According to DFT-HSE06, a substitutional carbon impurity at the oxygen site neighboring a substitutional phosphorus impurity at the silicon site (C_{O}–P_{Si}) in alpha-quartz silica (lowest-energy configuration for each charge state) (remark: the supercell may bias an open shell's anisotropy; not checked against measurements) has a slope of the formation energy with tensile biaxial strain in the (001) plane (charge 0) of -1 meV/%, a slope of the formation energy with tensile strain under uniaxial stress along [100] (charge 0, minimum over orientations) of -17 meV/% and a slope of the formation energy with tensile strain under uniaxial stress along [100] (charge 0, maximum over orientations) of 24 meV/%. At the DFT-HSE06 level, Fe on Hf's site in HfSiO4 (I41/amd) (in its lowest form at each charge) (remark: the supercell may bias an open shell's anisotropy; not checked against measurements) shows a slope of the formation energy with tensile biaxial strain in the (001) plane (charge -1, Fermi level at the valence band top) of 92 meV/% and a slope of the formation energy with tensile strain under uniaxial stress along [100] (charge -1, Fermi level at the valence band top) of 44 meV/%. According to DD-r2SCAN, C on O's site next to Lu on Hf's site in monoclinic HfO2 (P21/c) (in its lowest form at each charge) (remark: the supercell may bias an open shell's anisotropy; not checked against measurements) has a slope of the formation energy with tensile biaxial strain in the (001) plane (charge 0) of -218 meV/% and a slope of the formation energy with tensile strain under uniaxial stress along [100] (charge 0) of -102 meV/%.